DFT (r2SCAN) gives NbMoRhAl (space group P4mm) an E_form of -0.40 eV/atom.
AM05 gives MgV2O6 (space group C2/m) an E_form of -2.57 eV/atom. Experimentally, it has a formation enthalpy of -2208.3 kJ/mol (298 K).
PET-OMAD-S (machine-learned potential) predicts that AgIn2Ga (space group Cm) has a lowest optical-branch frequency at the BZ center (negative for an imaginary mode) of 43.76 1/cm.
MACE-MPA-0 (machine-learned potential) gives β-CoAl ((111)-plane biaxial strain: +3%) a V/N of 12.1 A^3/atom.